First-principles data

DFT (r2SCAN) gives Ru<sub>2</sub>SnFe<sub>2</sub>Mg<sub>2</sub>O<sub>12</sub> in C2/m, #12 a K<sub>0</sub> of 132 GPa. r2SCAN+rVV10 gives the InHg<sub>2</sub>AgTe<sub>4</sub> (101) surface in I-42m, #121 (remark: perhaps lowered by a distortion) a surface energy σ of 0.33 J m-2.